First-principles data

| crystal | symmetry | theory | remark | formation energy referenced to the Fddd phases of RuAl2 and RuGa2 [meV/atom] |
|---|---|---|---|---|
| GaAl3Ru2 | C2 | DFT (PBEsol) | doubtful: two programs disagree under PBEsol | -1.375 |